{"compound": "β-Si3N4", "system": "Hf_Si-Vac_N complex, N site with Si coordination number 3 and average bond distance 1.73 Å, supercell moment 1 μB for charge +2, 0 μB for charge +1", "method": "HSE06", "remark": "one charge is never the lowest (negative U)", "mass-weighted displacement ΔQ between the charge states (+2/+1) [amu^½ Å]": 4.90, "largest displacement of an atom between the charge states (+2/+1) [Å]": 0.77}
{"compound": "ordered Hf0.5Zr0.5O2", "space_group": "Pc, No. 7", "system": "Rh_Hf defect, total spin moment of 1 μB in the -4 charge state and 0 μB in the -5 charge state, with a metastable structure in the -5 charge state", "method": "r2SCAN", "remark": "it has rearranged away from the named sites; one charge is never the lowest (negative U)", "mass-weighted displacement ΔQ between the charge states (-4/-5) [amu^½ Å]": 3.51, "largest displacement of an atom between the charge states (-4/-5) [Å]": 0.24}
{"compound": "4H-SiC", "space_group": "P63mc, No. 186", "system": "Be_Si-Cl_C complex, on the hexagonal site of C and the quasi-cubic site of Si, magnetic moment 0 μB at charge +1 and 1 μB at charge 0, metastable configuration at charge +1", "method": "r2SCAN", "remark": "depends on the cell's size", "mass-weighted displacement ΔQ between the charge states (+1/0) [amu^½ Å]": 1.46, "largest displacement of an atom between the charge states (+1/0) [Å]": 0.25}
{"compound": "rutile SnO2", "space_group": "P42/mnm, No. 136", "system": "Co_Sn defect, net spin moment: 2 μB for charge +1, 1 μB for charge 0", "method": "DD-r2SCAN", "remark": "the spin is unsure", "mass-weighted displacement ΔQ between the charge states (+1/0) [amu^½ Å]": 1.29, "largest displacement of an atom between the charge states (+1/0) [Å]": 0.04}